We ran CCSD(T)//ωB97X-D3(BJ) on the gas-phase dissociative ionization e⁻ + Te(OH)(OEt) → Te(OH)⁺ + OEt + 2 e⁻ (remark: not checked against measurements; a structure keeps a stray imaginary mode) and found that its 0 K thermochemical threshold energy is 11.03 eV. We ran B2GP-PLYP-D3(BJ)//ωB97X-D3(BJ) on the gas-phase DEA channel IrF(NH2) + e⁻ → IrF + NH2⁻ (remark: not checked against measurements; includes a large, rough spin-orbit shift; a ground state's spin is unsure; spin-contaminated) and found that its 0 K thermochemical threshold energy is 3.09 eV. When the gas-phase dissociative ionization e⁻ + BCl(NH2) → B(NH2) + Cl⁺ + 2 e⁻ is calculated with ωB97M-V//ωB97X-D3(BJ) (remark: not checked against measurements), the 0 K thermochemical threshold energy is 16.61 eV. We ran PBE0-D3(BJ)//ωB97X-D3(BJ) on the gas-phase dissociative electron attachment e⁻ + allyl → C2H3 + CH2⁻ (parent molecule: allyl radical) (remark: not checked against measurements) and found that its 0 K thermochemical threshold energy is 4.79 eV. When the gas-phase dissociative electron attachment e⁻ + MoCpMe2 → MoMe2⁻ + Cp is calculated with r2SCAN-D4//ωB97X-D3(BJ) (remark: not checked against measurements; a ground state's spin is unsure), the 0 K thermochemical threshold energy is 2.65 eV. When the gas-phase dissociative electron attachment e⁻ + GeH2(GeH3) → GeH(GeH3) + H⁻ is calculated with CCSD(T)//ωB97X-D3(BJ) (remark: not checked against measurements), the 0 K thermochemical threshold energy is 1.78 eV. When the reaction TaClBr3(g) + e⁻ → TaClBr2⁺(g) + Br⁻(g) + e⁻ is calculated with B2GP-PLYP-D3(BJ)//ωB97X-D3(BJ) (remark: not checked against measurements), the 0 K thermochemical threshold energy is 7.91 eV. When the gas-phase dissociative electron attachment e⁻ + AlCpH → AlH + Cp⁻ is calculated with CCSD(T)//ωB97X-D3(BJ) (remark: not checked against measurements), the 0 K thermochemical threshold energy is 0.27 eV. When the gas-phase dissociative ionization e⁻ + SiH3(vinyl) → SiH2(vinyl) + H⁺ + 2 e⁻ is calculated with ωB97M-V//ωB97X-D3(BJ) (remark: not checked against measurements), the 0 K thermochemical threshold energy is 17.31 eV. We ran B2GP-PLYP-D3(BJ)//ωB97X-D3(BJ) on the gas-phase ion-pair formation e⁻ + RuCpMe(CO) → RuMe(CO)⁺ + Cp⁻ + e⁻ (remark: not checked against measurements) and found that its 0 K thermochemical threshold energy is 9.83 eV. When the reaction ClCN(g) + e⁻ → CN⁺(g) + Cl(g) + 2e⁻ (parent molecule: cyanogen chloride) is calculated with PBE0-D3(BJ)//ωB97X-D3(BJ), the 0 K thermochemical threshold energy is 18.50 eV. We ran ωB97M-V//ωB97X-D3(BJ) on the gas-phase dissociative electron attachment e⁻ + SiF3(StBu) → SiF2(StBu) + F⁻ (remark: not checked against measurements) and found that its 0 K thermochemical threshold energy is 3.56 eV. When the gas-phase dissociative ionization e⁻ + InMe(NHtBu) → In(NHtBu) + CH3⁺ + 2 e⁻ is calculated with B2GP-PLYP-D3(BJ)//ωB97X-D3(BJ) (remark: not checked against measurements), the 0 K thermochemical threshold energy is 10.45 eV. We ran ωB97M-V//ωB97X-D3(BJ) on the gas-phase dissociative ionization e⁻ + Hdmap → CH3CH(CH2)OH + NMe2⁺ + 2 e⁻ (parent molecule: 1-dimethylamino-2-propanol) (remark: a ground state's spin is unsure; the ion is taken intact, though it has a lower isomer) and found that its 0 K thermochemical threshold energy is 12.26 eV. We ran r2SCAN-D4//ωB97X-D3(BJ) on the Ti(NH2)2⁺ + NH2⁻ channel in the electron-impact ion-pair dissociation of gas-phase Ti(NH2)3 (remark: not checked against measurements) and found that its 0 K thermochemical threshold energy is 9.84 eV. When the dissociative attachment process e + MgF(OH) → F⁻ + Mg(OH) in the gas phase is calculated with r2SCAN-D4//ωB97X-D3(BJ) (remark: not checked against measurements), the 0 K thermochemical threshold energy is 2.62 eV.